Computed values

At the r2SCAN meta-GGA level, La2Pt3CuAs4 [P-4m2] shows a wavelength at the reflectance minimum of 650 nm and a reflectance at the local minimum of the reflection spectrum of 41 %.
According to r2SCAN meta-GGA, GeNaO5Te [C2/c] has a wavelength at the reflectance minimum of 630 nm and a reflectance at the local minimum of the reflection spectrum of 7 %.
At the r2SCAN meta-GGA level, MoTa7 [Cmmm] shows a wavelength at the reflectance minimum of 550 nm and a reflectance at the local minimum of the reflection spectrum of 44 %.
According to r2SCAN meta-GGA, As3BiPd4Sr2 [P-4m2] has a wavelength at the reflectance minimum of 440 nm and a reflectance at the local minimum of the reflection spectrum of 23 %.
At the r2SCAN+rVV10 level, Y6GeTe2Se3 [C2/m] shows a wavelength at the reflectance minimum of 680 nm and a reflectance at the local minimum of the reflection spectrum of 21 %.
At the r2SCAN meta-GGA level, Ba2CaIn3Pd4 [P-4m2] shows a wavelength at the reflectance minimum of 470 nm and a reflectance at the local minimum of the reflection spectrum of 36 %.
According to r2SCAN meta-GGA, Ba3C4Ni [C2/m] has a wavelength at the reflectance minimum of 620 nm and a reflectance at the local minimum of the reflection spectrum of 30 %.
At the r2SCAN meta-GGA level, LaMg3 [P63/mmc] shows a wavelength at the reflectance minimum of 410 nm and a reflectance at the local minimum of the reflection spectrum of 46 %.
According to r2SCAN meta-GGA, Mg5Rh2 [R-3m] has a wavelength at the reflectance minimum of 480 nm and a reflectance at the local minimum of the reflection spectrum of 48 %.
At the r2SCAN meta-GGA level, CaGaRu [P4/nmm] shows a wavelength at the reflectance minimum of 460 nm and a reflectance at the local minimum of the reflection spectrum of 41 %.
According to r2SCAN meta-GGA, Ba4F19Zn6 [I23] has a wavelength at the reflectance minimum of 730 nm and a reflectance at the local minimum of the reflection spectrum of 0.0 %.
At the r2SCAN meta-GGA level, Mg2NiZn3 [R-3m] shows a wavelength at the reflectance minimum of 620 nm and a reflectance at the local minimum of the reflection spectrum of 61 %.
At the r2SCAN meta-GGA level, YZr2Ni9 [P4/mmm] shows a wavelength at the reflectance minimum of 480 nm and a reflectance at the local minimum of the reflection spectrum of 59 %.
According to r2SCAN meta-GGA, Ba2GaGe3Mg4 [P-4m2] has a wavelength at the reflectance minimum of 620 nm and a reflectance at the local minimum of the reflection spectrum of 36 %.
According to r2SCAN meta-GGA, BLaSi2Tc2 [P4/mmm] has a wavelength at the reflectance minimum of 440 nm and a reflectance at the local minimum of the reflection spectrum of 36 %.
According to r2SCAN+U, CrO4Rh [I41md] has a wavelength at the reflectance minimum of 580 nm and a reflectance at the local minimum of the reflection spectrum of 17 %.